First-principles data

r2SCAN+rVV10//rev-vdW-DF2 predicts that the reaction Ru(cymene)(chd)* → Ru(cyclo[C(C(CH3)2)CHCHC(CH3)CHCH])(chd)* + H* on Ru(0001) precovered with 3.8 NH per nm² (1.59 nm² cell, chd: 1,3-cyclohexadiene, cymene: p-cymene) (remark: the same calculation in rev-vdW-DF2 missed its lab check on clean surfaces' barriers; the barrier may be too high, as the path starts above the reactants' lowest state; it binds differently on the clean surface) has a ΔEa,app (covered − clean), with gas-phase reference states of 1.13 eV.

HSE06 (relaxed in HSE06) + transition-state theory with r2SCAN prefactors gives an O vacancy in amorphous InGaZnO4 of low density (5.53 g/cm³) (168-atom sample no. 7) (remark: a learned potential made the glass; not checked against measurements) an activation energy for defect diffusion (charge +2, 100–400 °C) of 1.69 eV and a log10 of the diffusion pre-exponential factor D0 in cm²/s, charge state +2, 100 to 400 °C of -0.8.

RPBE + transition-state theory with r2SCAN vibrations gives interstitial Sc in Al2Sc [Fd-3m] (remark: the same calculation in r2SCAN missed its lab check on diffusion in compounds; its lowest form is Sc on Al's site plus Al interstitial; a lower path may exist) a log10(D_defect / cm² s⁻¹) at 300 °C of -10.0.

RPBE//rev-vdW-DF2 gives CHNH₂/γ-TiAl(110) (Al-terminated) (remark: the same calculation in rev-vdW-DF2 missed its lab check) a formation energy relative to CH₄(g), NH₃(g) and H₂(g) of 1.88 eV.